La2Sc2N3F3 (Pm) was studied in PBEsol, where its harmonic average of the effective mass of holes over crystal directions equals 1.432 m_0.

tetragonal AuI (P4₂/ncm) was studied in HSE06, where its calculated smallest valence-to-conduction band gap at the same k-point equals 2.311 eV.